| crystal | space group | system | functional | remark | electron affinity (EA) [eV] | observed |
|---|---|---|---|---|---|---|
| SnSi2Ge3(11-20) | P3m1 | 6.0 Å thick hydrogen-passivated film | r2SCAN | - | 3.12 | - |
| 1T-hafnium diselenide | - | freestanding sheet, thickness of 4 layers | LDA | - | 5.25 | - |
| 2H-gallium phosphide(11-20) | - | film 3.9 angstroms in thickness | HSE06@PBE | - | 3.54 | GaP (cubic, F-43m): electron affinity = 3.8 eV |
| beta-silicon nitride(0001) | - | film 5.8 angstroms in thickness | RPBE | - | 3.67 | Si3N4 (amorphous): electron affinity = 2.1 eV |
| Ga6TeS2Se3 | - | sheet | PBE | doubtful | 3.84 | - |
| ScGaN2(11-20) | P3m1 | film 10.2 angstroms in thickness | PBEsol | - | 2.24 | - |
| In2AlP3(010) | Cc | film 12.2 angstroms in thickness | LDA | - | 4.33 | - |
| MgZnO2(110) | P4/mmm | film 6.4 angstroms in thickness | PBE0@PBE | - | 2.81 | - |
| CuPt-ordered InAlP2 | R3m | (11-20) surface, 4.0 Å film | HSE06@PBE | - | 3.40 | - |
| SrH2 (strontium hydride) | - | film, in (001) orientation,, approx. thickness 14 Å, F instead of the outermost H | r²SCAN+D4 | - | 0.75 | - |
| TiGeO4(100) | Cmmm | film 9.6 angstroms in thickness | PBEsol | - | 6.41 | - |
| GeBi2Te4 | - | freestanding sheet | PBEsol | doubtful | 4.24 | - |
| zinc-blende AlAs | F-43m | (110) surface, 12.2 Å film | PW91 | - | 4.32 | AlAs (zincblende, F-43m): electron affinity = 3.51 eV (298 K) |
| wurtzite SiGe(10-10) | P6_3mc | 16.9 Å thick hydrogen-passivated film | HSE06@PBE | - | 3.37 | - |
| SnBiSbTe4 | R3m | freestanding sheet, thickness of 2 layers | rev-vdW-DF2 | doubtful | 4.53 | - |
| SnSSe | P6_3mc | freestanding sheet, thickness of 2 layers | PBEsol+D3 | doubtful | 5.47 | - |
| akimotoite (magnesium metasilicate) | - | (0001) slab, film 9.1 angstroms in thickness | PBE | - | 1.10 | - |
| cuprite (cuprous oxide) | - | (111) slab, film 10.0 angstroms in thickness | PBE | - | 4.33 | Cu2O (cuprite, Pn-3m): electron affinity = 3.1 eV (300 K, approximate) |
| Cd5S2Se2Te(100) | I-4m2 | film 4.3 angstroms in thickness | HSEsol | - | 3.58 | - |
| rhombohedral chromium tribromide | - | freestanding sheet, thickness of 2 layers | LDA | - | 5.05 | - |
| In2GaAl2P5(010) | Cm | film 8.0 angstroms in thickness | PBE | - | 4.06 | - |
| BiInSe3 | R3m | sheet, 3 layers | PBE+D3(BJ) | doubtful | 4.50 | - |
| ZnP2 (zinc diphosphide) | - | film, in (001) orientation,, approx. thickness 14 Å, Sb instead of the outermost P | PBE+D3(BJ) | - | 3.09 | - |
| Zn2PBr | R3m | freestanding sheet, thickness of 2 layers | PBE+rVV10L | - | 4.06 | - |